| Crystal | Symmetry | Case | Functional | Remark | Result |
|---|---|---|---|---|---|
| Si | - | (Ga$_{Si}$–V$_{Si}$) defect complex, net spin 0 μB at charge +1 and 1 μB at charge 0 | HISS | such values missed their lab check | 0 K emission peak width (FWHM) for capture of a VBM hole by the 0 charge state 0.11 eV |
| baddeleyite-type HfO$_2$ | - | Se$_{O}$ center, on the O site with 3 Hf neighbours at a mean 2.08 Å, net spin 1 μB at charge +1 and 0 μB at charge 0 | hybrid DFT (HSE06) | it has rearranged away from the named sites; one charge is never the lowest (negative U); the host also self-traps holes; such values missed their lab check | 0 K emission peak width (FWHM) for capture of a VBM hole by the 0 charge state 0.46 eV |
| β-Si3N4 | P63/m | As on N's site, on the N site with 3 Si neighbours at a mean 1.73 Å, net spin 0 μB at charge +2 and 1 μB at charge +1 | DFT (r2SCAN) | one charge is never the lowest (negative U); such values missed their lab check | emission FWHM at 0 K for electron capture in charge state +2 0.64 eV |
| low quartz (SiO$_2$) | - | Mg$_{Si}$ center, net spin 1 μB at charge -1 and 0 μB at charge -2 | DD-r²SCAN | such values missed their lab check | emission FWHM at 0 K for electron capture in charge state -1 0.74 eV; 0 K emission peak width (FWHM) for capture of a VBM hole by the -2 charge state 0.66 eV |
| 4H-SiC | - | (N$_{C}$–H$_{i}$) defect complex, on the quasi-cubic site of C, net spin 1 μB at charge +1 and 0 μB at charge 0 | HISS | one charge is never the lowest (negative U); such values missed their lab check | emission FWHM at 0 K for electron capture in charge state +1 0.63 eV |
| sapphire (Al$_2$O$_3$) | - | O$_{i}$ center, net spin 1 μB at charge -1 and 0 μB at charge -2 | DFT (r2SCAN) | one charge is never the lowest (negative U); such values missed their lab check | emission FWHM at 0 K for electron capture in charge state -1 0.86 eV |
| gallium nitride (GaN) | - | (In$_{Ga}$–V$_{N}$) defect complex, net spin 1 μB at charge +2 and 0 μB at charge +1 | HISS | such values missed their lab check | emission FWHM at 0 K for electron capture in charge state +2 0.41 eV |
| Ge | - | Ti$_{i}$ center, net spin 2 μB at charge +2 and 3 μB at charge +1 | hybrid DFT (HSE06) | such values missed their lab check | emission FWHM at 0 K for electron capture in charge state +2 0.07 eV; 0 K emission peak width (FWHM) for capture of a VBM hole by the +1 charge state 0.07 eV |
| indium gallium zinc oxide (InGaZnO$_4$) | P2/m | N$_{O}$ center, with its cations ordered, on the O site with 2 Ga + 2 Zn neighbours at a mean 1.99 Å, net spin 2 μB at charge +1 and 1 μB at charge 0, in a metastable form at charge 0 | DD-r²SCAN | one charge is never the lowest (negative U); such values missed their lab check | emission FWHM at 0 K for electron capture in charge state +1 0.49 eV |
| aluminum nitride (AlN) | - | (Y$_{Al}$–V$_{Al}$) defect complex, net spin 2 μB at charge +1 and 3 μB at charge 0, in a metastable form at charge +1 | DFT (r2SCAN) | the same atoms are lower as another defect; may be a broken-symmetry spin state; the spin is unsure; such values missed their lab check | emission FWHM at 0 K for electron capture in charge state +1 0.43 eV |
| beta-Ga$_2$O$_3$ | - | C$_{O}$ center, on the O site with 3 Ga neighbours at a mean 1.91 Å, net spin 1 μB at charge +3 and 0 μB at charge +2, in a metastable form at charge +2 | HISS | it has rearranged away from the named sites; one charge is never the lowest (negative U); the host also self-traps holes; such values missed their lab check | 0 K emission peak width (FWHM) for capture of a VBM hole by the +2 charge state 0.55 eV |